Formula  Symmetry  Case  Method  Remark  Result
Mg₄La₂PtPd  Amm2  lutetium incorporated on the lanthanum sublattice (LuLa) (next to 10 Mg and 3 Pd), 1/6 substitution  r2SCAN meta-GGA  -  energy of substitution 0.27 eV
M'-YTaO₄  -  ruthenium incorporated on the tantalum sublattice (RuTa), 1/4 substitution  GAM  -  net spin magnetic moment per cell 3 Bohr magnetons; maximum local spin moment 1.987 Bohr magnetons
CsMnAs  P4/nmm  lithium incorporated on the manganese sublattice (LiMn), 1/8 substitution  DFT-LDA  doubtful: it includes the strain energy of another functional's geometry  energy of substitution -0.60 eV
K₂AgAuZrTe₄  C222  -  HSE06 hybrid DFT  -  Debye characteristic temperature from elastic data 110.0 K
CaAg₂GaS₄(100) slab  I-42m  thickness t = 16.9 Å  r2SCAN meta-GGA  -  electron work function 6.42 eV
AgZnGa(11-20) slab  P3m1  thickness t = 5.8 Å  r2SCAN+D3(BJ)-ATM  -  calculated E_gap 0.00 eV
Sc₃In₂Te₆  C2/m  -  r2SCAN meta-GGA  -  average DOS within approximately ±0.4 eV of the Fermi level 0.257 states/eV per atom
LaPtAlO₆  P312  neutral aluminum self-interstitial (Alᵢ), 27 atoms per supercell, pure elements as reference  MACE-MPA-0 (machine-learned potential)  -  defect formation energy -8.00 eV